First-principles data

r2SCAN run on HfRuAl3 [Pm-3m] finished: principal EFG component V_zz at the Hf site = 28.8 ×10²¹ V/m², electric field gradient asymmetry η at the hafnium nucleus = 0.00, absolute value of eQV_zz/h at the hafnium nucleus = 2348 MHz, frequency of the uppermost Hf NQR line = 503 MHz, principal EFG component V_zz at the Ru site = 2.79 ×10²¹ V/m², electric field gradient asymmetry η at the ruthenium nucleus = 0.00
r2SCAN run on Sr2CaZn2 [P4/mbm, no. 127] finished: ⟨V_Bader⟩(Sr) = 24.5 Å³, ⟨V_Bader⟩(Ca) = 30.8 Å³, ⟨V_Bader⟩(Zn) = 43.4 Å³
r2SCAN run on NaTbSi2O6 [P21/c, no. 14] finished: formation enthalpy = -3.16 eV per atom
r²SCAN + SOC run on C8H7O2RbTe [P21/c, no. 14] finished: VB spin splitting = 0.00 meV, valence-band spin-splitting coefficient α = 0.00 eV Å, conduction-band spin splitting = 0.00 meV, spin-splitting coefficient α_CB = 0.00 eV Å
r²SCAN+rVV10 run on BaGa2GeSe6 [P1] finished: average net Bader charge per Ba atom = 1.55 e, average net Bader charge per Ga atom = 1.06 e, average net Bader charge per Ge atom = 1.01 e, average net Bader charge per Se atom = -0.78 e
r2SCAN run on SrPd5Si2 [Immm, no. 71] finished: CIELAB lightness = 80, CIELAB red-green coordinate a* = -1, b* coordinate in CIELAB colour space = 4, CIELAB chroma C* = 4
r2SCAN run on Bi3O2(PO4)2 [P-1, no. 2] finished: shear modulus of elasticity = 43.0 GPa, elastic modulus (E) = 107 GPa, Poisson's ratio = 0.25, density ρ = 7.17 g/cm³, bulk modulus = 68.5 GPa, elastic anisotropy (universal index) = 0.50
r2SCAN run on Sc2Mo4Ni3C3 [C2/c, no. 15] finished: free-carrier plasma frequency = 2.21 eV, Fermi velocity v_F (rms) = 1.91 ×10⁵ m/s, ρλ = 20.6 ×10⁻¹⁶ Ω m², lowest plasma frequency ω_p = 1.95 eV, maximum plasma frequency = 2.38 eV, best-axis ρλ = 18.0 ×10⁻¹⁶ Ω m²